Calculated properties

crystal, space group, system, functional, remark, result
tetragonal strontium silver oxide (SrAg2O2), I4_1/amd, (100) slab, r2SCAN, may be polar, surface energy σ 0.77 J m⁻²
Sn4Te3S, P2/c, (10-1) surface, the study of adsorption in HSE06 (starting from r2SCAN+rVV10's structures), -, HSE06 adsorption energy of O 1.53 eV; HSE06 adsorption energy of S 0.51 eV; E_ads(O) − E_ads(S) (HSE06) 1.02 eV
monoclinic strontium niobium nitride (Sr2NbN3), C2/c, "Vac_N[0] center, N-rich", r2SCAN, -, formation energy 3.51 eV
trigonal InSiTe3, P-31m, -, r2SCAN, -, B_0 19 GPa
triclinic gadolinium gallium aluminum oxide (Gd8GaAl7O24), P-1, -, r2SCAN, -, highest magnetic moment on any atom 6.86 μ_B; spontaneous magnetization 0.00 T; ferromagnetic stabilization energy relative to the lowest competing magnetic order -2 meV per magnetic atom
monoclinic titanium technetium sulfide (Ti15TcS32), Cm, -, r2SCANh, -, theoretical bandgap 0.51 eV
CeB4, P4/mbm, (221) surface, r2SCAN, -, surface energy σ 1.95 J m⁻²
tetradymite (Bi2Te2S), -, "(0001) slab, slab: large", the study of adsorption in HSE06 (starting from r2SCAN+rVV10's structures), -, CO adsorption energy (HSE06) 0.01 eV
CaSnN2, Pna21, (010) surface, r2SCAN+rVV10, may be polar, surface energy σ 1.49 J m⁻²
GdAgSe2, R-3m, (0001) surface, r2SCAN, -, surface energy σ 0.26 J m⁻²
ScHf2N2, Immm, -, PBEsol, -, E_f -1.58 eV/atom
hexagonal gadolinium copper germanide (GdCuGe), P6_3/mmc, (10-12) slab, RPBE, -, H adsorption energy (RPBE) -0.80 eV; S adsorption energy (RPBE) -2.56 eV; RPBE adsorption energy difference E_ads(H) − E_ads(S) 1.76 eV